Computed values

crystal	system	functional	remark	segregation energy from substitutional solution in bulk ruthenium (negative when the solute is bound) [eV]
Ta at the (10-12)[1-210] symmetric tilt grain boundary in hcp Ru	substituting on the most open Ru site, one solute atom per 0.69 nm²	r²SCAN	this method missed its lab check	-0.51